Calculated properties

IrP2 [P21/c] by SevenNet-l3i5 (machine-learned potential) → energy of formation -0.74 eV/atom
SnC [R-3m] by LDA → energy of formation 0.85 eV/atom